ordered AlSb0.125As0.875 (F-43m, No. 216), Gd_Al, ordered alloy, 16e site, 4 As neighbours at a mean 2.48 Å / HSE06 / sole stable charge state 0.00 e